Calculated properties

We ran transition-state theory on optB88-vdW//r²SCAN+rVV10 on the reaction O-H* + HfCl4 → O-HfCl3* + HCl at a full inhibitor layer of 3-hexyne (bound by hexyne + H* → C6H11*; 3.1 per nm²), less one molecule per cell, on TiN(111) covered by a complete O layer continuing the N sublattice, with H on one third of the O atoms (cell footprint 1.62 nm², gas pressure set to 10 Pa) (remark: not checked against measurements; with estimated vibrations) and found that its Arrhenius activation energy for desorption of the gaseous product at 250 °C is 0.35 eV and its 250 °C desorption rate constant of the gaseous product, as log10(k/s⁻¹) is 11.0. When the reaction O-H* + Y(MeCp)3 → O-Y(MeCp)2* + MeCpH (Y(MeCp)3 = tris(methylcyclopentadienyl)yttrium) at a full inhibitor layer of butanethiol (bound by BuSH + OH* → C4H9S* + H2O; 3.3 per nm²), less one molecule per cell, on amorphous HfO2 with 6.7 OH per nm² (1.19 nm² cell, gas at 10 Pa) is calculated with transition-state theory on rev-vdW-DF2//r²SCAN+rVV10 (remark: not checked against measurements; one patch of a glass that a learned potential made; the separated products may be too high; with estimated vibrations), the Arrhenius activation energy for desorption of the gaseous product at 250 °C is 0.81 eV and the 250 °C desorption rate constant of the gaseous product, as log10(k/s⁻¹) is 9.3. When the reaction O-H* + Hf(NEtMe)4 → O-Hf(NEtMe)3* + HNEtMe (Hf(NEtMe)4 = tetrakis(ethylmethylamido)hafnium) on SiO2(101) (α-cristobalite, 4.9 single SiOH/nm²) (cell footprint 1.63 nm², gas pressure set to 10 Pa) is calculated with transition-state theory on ωB97M-V//r²SCAN+rVV10 (remark: not checked against measurements; an upper limit), the Arrhenius activation energy for desorption of the gaseous product at 250 °C is 0.79 eV and the 250 °C desorption rate constant of the gaseous product, as log10(k/s⁻¹) is 11.7. We ran transition-state theory on ωB97M-V//r²SCAN+rVV10 on the reaction C4H7O2* + H2 → nPrCOOH + H* at a full inhibitor layer of butanoic acid (bound by nPrCOOH + OH* → C4H7O2* + H2O; 4.5 per nm²) on a-Al2O3 slab with 7.2 surface OH per nm² (cell footprint 1.11 nm², gas pressure set to 10 Pa) (remark: r2SCAN+rVV10 missed its lab check on layers' densities and losses; one patch of a glass that a learned potential made; the reference surface relaxed to a lower form; the slab has a lower form) and found that its Arrhenius activation energy for desorption of the gaseous product at 250 °C is 0.77 eV and its 250 °C desorption rate constant of the gaseous product, as log10(k/s⁻¹) is 9.8. When the reaction Ru(cymene)(chd·H)* + H2 → RuH(cymene)* + chd·H2 on amorphous TiO2 with 4.1 OH/nm² after O-H* + Ru(cymene)(chd) → O-Ru(cymene)(chd·H)* (cell footprint 1.46 nm², gas pressure set to 10 Pa) is calculated with transition-state theory on r²SCAN+rVV10 (remark: not checked against measurements; one patch of a glass that a learned potential made), the Arrhenius activation energy for desorption of the gaseous product at 250 °C is 0.86 eV, the log₁₀ of the Arrhenius prefactor for desorption of the gaseous reaction product, in s⁻¹, at 250 °C is 17.0 and the 250 °C desorption rate constant of the gaseous product, as log10(k/s⁻¹) is 8.7. When the reaction O-H* + MoF6 → O-MoF5* + HF on hydroxylated rutile SnO2(110), with 4.7 terminal OH and 4.7 bridging OH per nm² (cell footprint 1.29 nm², gas pressure set to 10 Pa) is calculated with transition-state theory on HSE06-D3(BJ)//r²SCAN+rVV10 (remark: not checked against measurements; other bonds change too; sensitive to the slab's thickness), the Arrhenius activation energy for desorption of the gaseous product at 250 °C is 0.59 eV and the 250 °C desorption rate constant of the gaseous product, as log10(k/s⁻¹) is 9.6. We ran transition-state theory on optB88-vdW//r²SCAN+rVV10 on the reaction [C6H6N]* + MoO2Cl2 → Cl* + [C6H6N]MoO2Cl at a full inhibitor layer of aniline (bound by aniline + OH* → C6H6N* + H2O; 3.6 per nm²), less one molecule per cell, on wurtzite CoO(0001) with 5.7 bridging OH per nm² (a model of cobalt's native oxide) (1.40 nm² cell, gas at 10 Pa) (remark: not checked against measurements; other bonds change too; this method nearly closes the oxide's gap; with estimated vibrations) and found that its Arrhenius activation energy for desorption of the gaseous product at 400 °C is 1.82 eV and its 400 °C desorption rate constant of the gaseous product, as log10(k/s⁻¹) is 5.1. When the reaction C5H7N2* + H2 → IMe + H* at a full inhibitor layer of 1,3-dimethylimidazol-2-ylidene (bound by IMe → C5H7N2* + ½ H2; 3.4 per nm²) on W(110) (clean surface) (cell footprint 1.48 nm², gas pressure set to 10 Pa) is calculated with transition-state theory on rev-vdW-DF2//r²SCAN+rVV10 (remark: r2SCAN+rVV10 missed its lab check on layers' densities and losses), the Arrhenius activation energy for desorption of the gaseous product at 250 °C is 1.66 eV and the 250 °C desorption rate constant of the gaseous product, as log10(k/s⁻¹) is 2.9. When the reaction C4H7O* → C4H6O + H* at a full inhibitor layer of butanal (bound by butanal → C4H7O* + ½ H2; 5.4 per nm²) on Pt(111) (clean surface) (1.67 nm² periodic slab model) is calculated with transition-state theory on r²SCAN+rVV10 (remark: this method missed its lab check on layers' densities and losses; other bonds change too; the reference surface relaxed to a lower form), the Arrhenius activation energy for desorption of the gaseous product at 250 °C is 1.82 eV, the log₁₀ of the Arrhenius prefactor for desorption of the gaseous reaction product, in s⁻¹, at 250 °C is 19.6 and the 250 °C desorption rate constant of the gaseous product, as log10(k/s⁻¹) is 2.0. We ran transition-state theory on rev-vdW-DF2//r²SCAN+rVV10 on the reaction N-H* + MoO2Cl2 → N-MoO2Cl* + HCl on (2×1)-reconstructed Si(100) with each dimer capped by one NH2 and one H (NH2 groups all on the same side of the row) (cell footprint 1.18 nm², gas pressure set to 10 Pa) (remark: not checked against measurements; the adsorbed by-product has given its proton to another atom) and found that its Arrhenius activation energy for desorption of the gaseous product at 250 °C is 0.72 eV and its 250 °C desorption rate constant of the gaseous product, as log10(k/s⁻¹) is 9.6. We ran transition-state theory on r²SCAN+rVV10 on the reaction O-H* + Ru(EtCp)2 → O-Ru(EtCp)* + EtCpH (Ru(EtCp)2 = bis(ethylcyclopentadienyl)ruthenium) at a full inhibitor layer of (dimethylamino)trimethylsilane (bound by SiMe3(NMe2) + H* → SiC3H9* + C2H7N; 2.8 per nm²), less one molecule per cell, on hydroxylated wurtzite ZnO(0001) (5.6 bridging OH/nm²) (cell footprint 1.44 nm², gas pressure set to 10 Pa) (remark: not checked against measurements; the polar slab has an unscreened field; the separated products may be too high; with estimated vibrations) and found that its Arrhenius activation energy for desorption of the gaseous product at 250 °C is 0.61 eV, its log₁₀ of the Arrhenius prefactor for desorption of the gaseous reaction product, in s⁻¹, at 250 °C is 18.7 and its 250 °C desorption rate constant of the gaseous product, as log10(k/s⁻¹) is 12.8. When the reaction Ru(acac)(CO)2* + H2 → RuH(CO)2* + Hacac on amorphous MoO3 with 4.1 OH per nm² (a model of molybdenum's native oxide), carrying the product of O-H* + Ru(acac)2(CO)2 → O-Ru(acac)(CO)2* + Hacac (cell footprint 1.46 nm², gas pressure set to 10 Pa) is calculated with transition-state theory on optB88-vdW//r²SCAN+rVV10 (remark: not checked against measurements; one patch of a glass that a learned potential made; the precursor's own reaction is doubtful), the Arrhenius activation energy for desorption of the gaseous product at 250 °C is 1.16 eV and the 250 °C desorption rate constant of the gaseous product, as log10(k/s⁻¹) is 6.8. We ran transition-state theory on HSE06-D3(BJ)//r²SCAN+rVV10 on the reaction N-H* + Hf(NEtMe)4 → N-Hf(NEtMe)3* + HNEtMe (Hf(NEtMe)4 = tetrakis(ethylmethylamido)hafnium) on amorphous Si3N4 bearing 4.3 fluorine atoms and 4.3 NH groups per square nanometer (cell footprint 1.16 nm², gas pressure set to 10 Pa) (remark: not checked against measurements; its edge-sharing tetrahedra may be unusually reactive; one patch of a glass that a learned potential made; the slab has a lower form; with estimated vibrations) and found that its Arrhenius activation energy for desorption of the gaseous product at 250 °C is 0.39 eV and its 250 °C desorption rate constant of the gaseous product, as log10(k/s⁻¹) is 9.7. We ran transition-state theory on optB88-vdW//r²SCAN+rVV10 on the reaction C8H10N* + H2O → PhNMe2 + OH* at a full inhibitor layer of N,N-dimethylaniline (bound by PhNMe2 → C8H10N* + ½ H2; 1.9 per nm²) on Ru(0001) (clean surface) (cell footprint 1.57 nm², gas pressure set to 10 Pa) (remark: r2SCAN+rVV10 missed its lab check on layers' densities and losses) and found that its Arrhenius activation energy for desorption of the gaseous product at 250 °C is 1.57 eV and its 250 °C desorption rate constant of the gaseous product, as log10(k/s⁻¹) is 5.7. When the reaction RuEt(CO)2* + H2 → RuH(CO)2* + C2H6 on hydroxylated monoclinic ZrO2(-111), with 4.5 bridging OH per nm², carrying the product of O-H* + RuCpEt(CO)2 → O-RuEt(CO)2* + CpH (cell footprint 1.33 nm², gas pressure set to 10 Pa) is calculated with transition-state theory on optB88-vdW//r²SCAN+rVV10 (remark: not checked against measurements; the reference surface relaxed to a lower form), the Arrhenius activation energy for desorption of the gaseous product at 250 °C is 0.29 eV and the 250 °C desorption rate constant of the gaseous product, as log10(k/s⁻¹) is 11.5. When the reaction C4H10O3P* + H2O → BuPO3H2 + OH* at a full inhibitor layer of butylphosphonic acid (bound by BuPO3H2 → PC4H10O3* + H*; 3.8 per nm²) on clean (001) surface of C54-type TiSi2 (cell footprint 1.57 nm², gas pressure set to 10 Pa) is calculated with transition-state theory on r²SCAN+rVV10 (remark: this method missed its lab check on layers' densities and losses; the slab has a lower form), the Arrhenius activation energy for desorption of the gaseous product at 250 °C is 2.84 eV, the log₁₀ of the Arrhenius prefactor for desorption of the gaseous reaction product, in s⁻¹, at 250 °C is 20.8 and the 250 °C desorption rate constant of the gaseous product, as log10(k/s⁻¹) is -6.5. When the reaction O-H* + Mo(MeCp)(CO)2(NO) → O-Mo(CO)2(NO)* + MeCpH (Mo(MeCp)(CO)2(NO) = dicarbonyl(methylcyclopentadienyl)(nitrosyl)molybdenum) on a-WO3 with 4.1 OH/nm² (W native oxide model) (cell footprint 1.46 nm², gas pressure set to 10 Pa) is calculated with transition-state theory on r²SCAN+rVV10 (remark: not checked against measurements; one patch of a glass that a learned potential made), the Arrhenius activation energy for desorption of the gaseous product at 250 °C is 0.54 eV, the log₁₀ of the Arrhenius prefactor for desorption of the gaseous reaction product, in s⁻¹, at 250 °C is 17.9 and the 250 °C desorption rate constant of the gaseous product, as log10(k/s⁻¹) is 12.7. When the reaction C5H13O2Si* + H2 → C5H14O2Si + H* at a full inhibitor layer of trimethoxy(propyl)silane (bound by Si(nPr)(OMe)3 → SiC5H13O2* + CH2O* + ½ H2; 2.0 per nm²) on Mo(110) (clean surface) (cell footprint 1.54 nm², gas pressure set to 10 Pa) is calculated with transition-state theory on r²SCAN+rVV10 (remark: this method missed its lab check on layers' densities and losses; with estimated vibrations), the Arrhenius activation energy for desorption of the gaseous product at 250 °C is 1.73 eV, the log₁₀ of the Arrhenius prefactor for desorption of the gaseous reaction product, in s⁻¹, at 250 °C is 21.1 and the 250 °C desorption rate constant of the gaseous product, as log10(k/s⁻¹) is 4.4. We ran transition-state theory on ωB97M-V//r²SCAN+rVV10 on the reaction Ru(acac)(CO)2* + H2 → RuH(CO)2* + Hacac on amorphous Ta2O5 with 4.7 OH per nm², carrying the product of O-H* + Ru(acac)2(CO)2 → O-Ru(acac)(CO)2* + Hacac (1.27 nm² cell, gas at 10 Pa) (remark: not checked against measurements; one patch of a glass that a learned potential made; the precursor's own reaction is doubtful; the reference surface relaxed to a lower form; the slab has a lower form) and found that its Arrhenius activation energy for desorption of the gaseous product at 250 °C is 0.68 eV and its 250 °C desorption rate constant of the gaseous product, as log10(k/s⁻¹) is 11.5. We ran transition-state theory on HSE06-D3(BJ)//r²SCAN+rVV10 on the reaction O-H* + Hf(MeCp)2Me(OMe) → O-Hf(MeCp)2(OMe)* + CH4 (Hf(MeCp)2Me(OMe) = methoxo(methyl)bis(methylcyclopentadienyl)hafnium) on 4H-SiC(0001), with one OH on each top Si atom (0.98 nm² cell, gas at 10 Pa) (remark: not checked against measurements; on the hexagonally stacked one of this polytype's two terraces) and found that its Arrhenius activation energy for desorption of the gaseous product at 250 °C is 0.09 eV and its 250 °C desorption rate constant of the gaseous product, as log10(k/s⁻¹) is 12.5. We ran transition-state theory on optB88-vdW//r²SCAN+rVV10 on the reaction Co(C5H5)* + H2 → CoH* + CpH on Cu2O(100) with 5.6 bridging OH per nm² (a model of copper's native oxide), carrying the product of O-H* + CoCp2 → O-Co(C5H5)* + CpH (cell footprint 1.43 nm², gas pressure set to 10 Pa) (remark: not checked against measurements; its electronic state is in doubt; the precursor's own reaction is doubtful) and found that its Arrhenius activation energy for desorption of the gaseous product at 250 °C is 1.78 eV and its 250 °C desorption rate constant of the gaseous product, as log10(k/s⁻¹) is 1.1.